Computed values

According to r²SCAN, MgZn2Ga2 (space group I4/mmm) has an absorption of a small sphere in water (400 to 700 nm) of 6.0 μm²/μm³ and an absorption of a small sphere in water (700 to 1350 nm) of 2.9 μm²/μm³.

According to r²SCAN, HfZr2Cu4Si4 (space group Immm) has an absorption of a small sphere in water (400 to 700 nm) of 10 μm²/μm³ and an absorption of a small sphere in water (700 to 1350 nm) of 5.4 μm²/μm³.